Calculated properties

| Compound | Space group | Case | Theory | Result |
|---|---|---|---|---|
| PbSnSSe | R3m | +1.6% biaxial strain in the (0001) plane | r2SCAN | energy difference ΔE with respect to the unstrained lattice 2.948 meV/atom; mean biaxial stress (tension positive) 1.139 GPa |
| ordered Ge0.1Si0.9 | Imm2, No. 44 | - | PBEsol | bulk modulus 91 GPa |